Computed values

r2SCAN+U predicts that tetragonal Fe2SiO5 (I41/amd) has a shear modulus G of 90 GPa and a Young's modulus of elasticity of 234 GPa.
r2SCAN predicts that Pd2Si (P-62m) has a shear modulus G of 53.3 GPa and a Young's modulus of elasticity of 146 GPa.
r2SCAN gives CrB-type CoY a shear modulus G of 31 GPa and a Young's modulus of elasticity of 81 GPa.
r2SCAN predicts that orthorhombic Co17MnLa2Ge4Si4 (Fmmm) has a shear modulus G of 70 GPa and a Young's modulus of elasticity of 185 GPa.
r2SCAN+U+rVV10 gives VI2 (Pnnm) a shear modulus G of 21 GPa and a Young's modulus of elasticity of 53 GPa.
r2SCAN+U predicts that monoclinic FeO (C2/c) has a shear modulus G of 51 GPa and a Young's modulus of elasticity of 137 GPa. Measurements on FeO (wüstite, Fm-3m) find a shear modulus of 47 GPa (298 K, polycrystalline average).
r2SCAN+rVV10 predicts that hexagonal AuKTe (P63/mmc) has a shear modulus G of 18 GPa and a Young's modulus of elasticity of 47 GPa.
r2SCAN+U predicts that rhombohedral MnCoO3 (R-3) has a shear modulus G of 86 GPa and a Young's modulus of elasticity of 226 GPa.
r2SCAN gives orthorhombic Th4FeCoC4H2 (Pmmm) a shear modulus G of 80 GPa and a Young's modulus of elasticity of 202 GPa.
r2SCAN gives hexagonal ScBe3N3 (P63/mmc) a shear modulus G of 176 GPa and a Young's modulus of elasticity of 414 GPa.
r2SCAN gives VCr2C (Cmcm) a shear modulus G of 158 GPa and a Young's modulus of elasticity of 403 GPa.
r2SCAN+U gives monoclinic V6BaO16 (Cm) a shear modulus G of 14 GPa and a Young's modulus of elasticity of 37 GPa.
r2SCAN gives hexagonal TlAuZr (P63/mmc) a shear modulus G of 30 GPa and a Young's modulus of elasticity of 83 GPa.
r2SCAN predicts that monoclinic Ga2Mn3Li4Te9 (C2) has a shear modulus G of 6 GPa and a Young's modulus of elasticity of 16 GPa.
r2SCAN gives Ta4Nb2Mn7H3 (R32) a shear modulus G of 93 GPa and a Young's modulus of elasticity of 227 GPa.
r2SCAN gives BaCuRuO5 (P42/mmc) a shear modulus G of 42 GPa and a Young's modulus of elasticity of 110 GPa.